First-principles data

| Crystal | Space group | Case | Theory | Magnetization M [μB per atom] | expt. |
|---|---|---|---|---|---|
| B2 CoFe | Pm-3m | +2% uniaxial strain along [111] | r²SCAN | 2.39 | unstrained CoFe (Pm-3m): saturation moment per atom = 2.5 μB (0 K) |